Simulation summary

Calculations on BaPdZn2 in R-3m (+3.6% biaxial strain in the (0001) plane) with DFT (PBEsol) yield a cell volume per atom of 24.4 Å^3/atom.